Computed values

crystal & space group & system & theory & remark & result \\
\hline
IrNiO$_4$ & I4$_1$md & - & GGA-PBEsol & - & N(E) within ~0.4 eV of E$_F$ 0.648 states/eV per atom; near-E$_F$ spin polarization -1.28 %; maximum spin magnetic moment on a single atom 0.177 Bohr magnetons \\
Sc2Rh5CuB2 & P4/mbm & Ga substituting for B, 1 in 8 & HSEsol & - & N(E) within ~0.4 eV of E$_F$ 0.347 states/eV per atom \\
Co$_3$Cu$_2$Al$_8$ & Cmmm & Ir-on-Co substitution (8-fold site), 1 in 6 & HISS & - & N(E) within ~0.4 eV of E$_F$ 0.220 states/eV per atom \\
Li7Mg5Ni4Ag2 & Cm & - & GGA-PBEsol & - & N(E) within ~0.4 eV of E$_F$ 0.417 states/eV per atom; energy of mixing ΔE$_{mix}$ (reference states: Mg$_6$Ni$_2$Ag and Li$_6$Ni$_2$Ag, both in space group P$\bar{3}$m1) -21.44 meV per atom \\
ε-FeSi-type NiSi & - & Sn-on-Si substitution, 12.5% Sn & LDA & - & N(E) within ~0.4 eV of E$_F$ 0.367 states/eV per atom \\
1T-NbS$_2$ & P$\bar{3}$m1 & Mg-on-Nb substitution, 11.1% Mg & r2SCAN+D3(BJ)-ATM & - & N(E) within ~0.4 eV of E$_F$ 0.422 states/eV per atom \\
YCuAl$_2$ & C2/m & neutral missing Al atom, 36-atom cell & LDA & - & N(E) within ~0.4 eV of E$_F$ 0.553 states/eV per atom \\
Ti$_3$Co$_2$Pd$_2$As$_4$ & Pm & Ir-on-Pd substitution (10-fold site), 1 in 6 & LDA & - & N(E) within ~0.4 eV of E$_F$ 0.703 states/eV per atom \\
LaPd$_6$Cu$_6$ & C2/m & neutral missing Pd atom (site 3 of 3), 26-atom cell & HSE06 & - & N(E) within ~0.4 eV of E$_F$ 0.245 states/eV per atom \\
Ti$_3$GeN & Cmcm & - & HSE06 & - & N(E) within ~0.4 eV of E$_F$ 0.393 states/eV per atom \\
Np$_2$Se$_5$ & P4$_2$/nmc & - & r²SCAN & - & N(E) within ~0.4 eV of E$_F$ 0.628 states/eV per atom; near-E$_F$ spin polarization 79.10 % \\
TiCoNi$_6$ & P4/mmm & Li-on-Ni substitution (site 1 of 2), 1 in 24 & GGA-PBEsol & - & N(E) within ~0.4 eV of E$_F$ 1.063 states/eV per atom; near-E$_F$ spin polarization -55.82 %; total magnetic moment per cell 13.97 Bohr magnetons; maximum spin magnetic moment on a single atom 1.883 Bohr magnetons \\
body-centered tetragonal In & - & substitutional As atom, 1 in 32 & HSE06 & - & N(E) within ~0.4 eV of E$_F$ 0.381 states/eV per atom \\
α-Sn & - & substitutional Fe atom, 3.12% Fe & r²SCAN & - & N(E) within ~0.4 eV of E$_F$ 0.175 states/eV per atom; maximum spin magnetic moment on a single atom 3.438 Bohr magnetons \\
Ba$_4$TaRu$_3$O$_{12}$ & R$\bar{3}$m & - & r²SCAN & - & N(E) within ~0.4 eV of E$_F$ 0.293 states/eV per atom; near-E$_F$ spin polarization -73.56 %; maximum spin magnetic moment on a single atom 0.679 Bohr magnetons \\
Ta3Nb5C6Si2 & P3m1 & - & HSE06 & doubtful & N(E) within ~0.4 eV of E$_F$ 0.306 states/eV per atom \\
enargite-type Cu$_3$SbS$_4$ & - & - & r²SCAN & - & N(E) within ~0.4 eV of E$_F$ 0.266 states/eV per atom \\
SrCo$_6$S$_8$ & R$\bar{3}$ & neutral missing Co atom, 30-atom cell & r²SCAN & doubtful: the average over energy may be far from the value at the Fermi level itself, and can even change the other way & N(E) within ~0.4 eV of E$_F$ 0.535 states/eV per atom \\
Ga$_6$AlSn & P4/mmm & neutral missing Ga atom (next to 4 Al and 8 Ga), 32-atom cell & LDA & doubtful & N(E) within ~0.4 eV of E$_F$ 0.480 states/eV per atom \\
CaAg$_2$Ga$_2$ & P4/nmm & neutral missing Ga atom (4-fold site), 30-atom cell & GGA-PBEsol & - & N(E) within ~0.4 eV of E$_F$ 0.469 states/eV per atom \\
CsCl-type NiAl & - & Be-on-Ni substitution, 1 in 16 & HSE06 & - & N(E) within ~0.4 eV of E$_F$ 0.283 states/eV per atom \\
Mg$_{14}$CuBi & P$\bar{6}$m2 & - & r²SCAN & - & N(E) within ~0.4 eV of E$_F$ 0.358 states/eV per atom \\
Ge4C & P-1 & As substituting for Ge (site 4 of 4), 1 in 24 & GFN1-xTB (tight binding) & - & N(E) within ~0.4 eV of E$_F$ 0.203 states/eV per atom \\
Hf$_3$Sn$_2$Se$_5$Te$_5$ & P1 & neutral missing Hf atom (site 3 of 3), 30-atom cell & rev-vdW-DF2 & doubtful: the cell, or its vacuum, may be too small for this result & N(E) within ~0.4 eV of E$_F$ 0.344 states/eV per atom \\
Ta2W3TiC6 & P4mm & - & GGA-PBEsol & - & N(E) within ~0.4 eV of E$_F$ 0.399 states/eV per atom \\
NbMnRuIr & F-43m & neutral Ir-on-Ru antisite, 32-atom cell & r²SCAN & - & N(E) within ~0.4 eV of E$_F$ 0.307 states/eV per atom; near-E$_F$ spin polarization 19.59 %; total magnetic moment per cell 39.19 Bohr magnetons; maximum spin magnetic moment on a single atom 4.037 Bohr magnetons \\
NiSnSb & R$\bar{3}$m & - & r²SCAN & - & N(E) within ~0.4 eV of E$_F$ 0.485 states/eV per atom \\
Au5Cu4Al & P4/mmm & - & WC & - & N(E) within ~0.4 eV of E$_F$ 0.268 states/eV per atom \\
Ti4ZnGe7 & I-4m2 & neutral Zn vacancy, 48-atom cell & r²SCAN & - & N(E) within ~0.4 eV of E$_F$ 0.427 states/eV per atom \\
Zr$_5$Ti$_2$N$_7$ & I4/mmm & Ta-on-Zr substitution (site 2 of 3), 4% Ta & r²SCAN & - & N(E) within ~0.4 eV of E$_F$ 0.390 states/eV per atom \\
Ba$_4$Mg$_2$RhCu & P$\bar{6}$m2 & Au-on-Cu substitution, 1 in 4 & GGA-PBEsol & - & N(E) within ~0.4 eV of E$_F$ 0.872 states/eV per atom \\
Pt$_7$ZnSi$_2$ & I4/mmm & - & optB88-vdW & - & N(E) within ~0.4 eV of E$_F$ 0.417 states/eV per atom \\